Simulation summary

At the r2SCAN meta-GGA level, copper replacing nickel (CuNi) in AlNi (Pm-3m, cubic) (Δμ<sub>i</sub> ≤ 0 and vacancy E<sub>f</sub> ≥ 0 as the only bounds on the rich limits, no limits from other compounds) (remark: not checked against measurements) shows a solution energy (Ni-rich, Cu from bulk Cu) of 0.76 eV and a solution energy (Al-rich, Cu from bulk Cu) of -0.30 eV.

According to r2SCAN+rVV10 on r2SCAN geometries, Ag interstitial in a-Na<sub>2</sub>Si<sub>2</sub>O<sub>5</sub> (charge +2, Fermi level at the gap centre, ⟨lowest-energy site⟩ averaged over the simulation cells) (remark: not checked against measurements; a learned potential made the glass) has a solution energy (against bulk Ag) of 3.73 eV and a solution energy (against a free Ag atom) of 0.56 eV.

At the HSE06 on r2SCAN geometries level, an interstitial Bi impurity in hydrogenated silicon carbonitride dielectric (amorphous SiCN:H, [H] = 39 at.%) (charge +1, Fermi level at the gap centre, ⟨lowest-energy site⟩ averaged over the simulation cells) (remark: not checked against measurements; the glass is a bond-switching model; the glass settled further in some cells) shows a solution energy (against a free Bi atom) of 0.33 eV.

According to PBE0-D3(BJ) on r2SCAN+rVV10 geometries, one HCl molecule in amorphous SiOCN (hydrogen content 11 at.%, cell composition Si<sub>40</sub>O<sub>40</sub>N<sub>18</sub>C<sub>10</sub>H<sub>14</sub>) (most stable location in one simulation box, center-to-nearest-atom distance in undisturbed glass: 2.77 Å, shortest contact: H···O 1.99 Å) (remark: not checked against measurements; the glass is a bond-switching model; for the intact gas, which may also react with the glass) has a solution energy (from the free gas, negative if bound) of -0.57 eV.

According to r2SCAN meta-GGA, K interstitial in a-Al<sub>2</sub>SiO<sub>5</sub> (charge +1, Fermi level at the gap centre, ⟨lowest-energy site⟩ averaged over the simulation cells) (remark: not checked against measurements; a learned potential made the glass) has a solution energy (against bulk K) of -2.41 eV and a solution energy (against a free K atom) of -3.25 eV.

According to r2SCAN meta-GGA, aluminum replacing tantalum (AlTa) in TaTiN<sub>2</sub> (I4<sub>1</sub>/amd, tetragonal) (chemically ordered alloy) (remark: not checked against measurements) has a solution energy (against bulk Al and bulk Ta) of -0.24 eV.

At the PBEsol on r2SCAN geometries level, nickel replacing nitrogen (NiN) in ZrN (Fm-3m, cubic) (Δμ<sub>i</sub> ≤ 0 and vacancy E<sub>f</sub> ≥ 0 as the only bounds on the rich limits, no limits from other compounds) (remark: not checked against measurements) shows a solution energy (Zr-rich, Ni from bulk Ni) of 1.50 eV and a solution energy (N-rich, Ni from bulk Ni) of 4.47 eV.

According to PBE0-D3(BJ) on r2SCAN+rVV10 geometries, one Ar atom in Si<sub>32</sub>P<sub>4</sub>O<sub>74</sub> supercell representing PSG with Si/P = 8 (most stable location in one simulation box, center-to-nearest-atom distance in undisturbed glass: 2.88 Å, shortest contact: Ar···O 2.95 Å) (remark: not checked against measurements; the glass is a bond-switching model) has a solution energy (from the free gas, negative if bound) of -0.03 eV.

According to rev-vdW-DF2 on r2SCAN+rVV10 geometries, one Kr atom in borophosphosilicate glass with three B and two P to 14 Si (modelled as Si28B6P4O75) (at one cell's lowest site, centred 3.09 Å from the nearest atom of the undisturbed glass, closest contact Kr to O 3.23 Å) (remark: not checked against measurements; the glass is a bond-switching model) has a solution energy (from the free gas, negative if bound) of -0.18 eV.

At the PBEsol on r2SCAN geometries level, ruthenium at a substitutional site (RuHf) in Hf (P6<sub>3</sub>/mmc, hexagonal) (remark: not checked against measurements) shows a solution energy (against bulk Ru) of 0.15 eV.

According to optB86b-vdW on r2SCAN geometries, palladium replacing titanium (PdTi) in TiSi<sub>2</sub> (Fddd, orthorhombic) (remark: not checked against measurements) has a solution energy (against bulk Pd and bulk Ti) of 1.54 eV.

At the optB86b-vdW on r2SCAN geometries level, titanium replacing ruthenium (TiRu) in AlRu (Pm-3m, cubic) (remark: not checked against measurements) shows a solution energy (against bulk Ti and bulk Ru) of 0.06 eV.